Computed values

trigonal BaZrAs₂O₈ (P3̄m1) / HSE / theoretical density: 4.253 g/cc / mean nearest-neighbour distance: 1.808 Å / a-axis length: 5.500 Å / c lattice constant: 7.547 Å / mean distance d_avg of the 4 nearest atoms from the As site: 1.675 Å
orthorhombic magnesium tungsten phosphide Mg₃WP₃ (Cmcm) / PET-MAD-S 1.6 (machine-learned potential) / enthalpy of formation: -0.14 eV/atom
trigonal Zr₃Se₄Te₂ (P3̄m1) / BEEF-vdW / computed band-gap energy: 0.00 eV
cubic BaCa₃Pd intermetallic (Pm3̄m) / r²SCAN (remark: doubtful) / density of states N(E) averaged over approximately E_F ± 0.2 eV: 0.859 states/eV per atom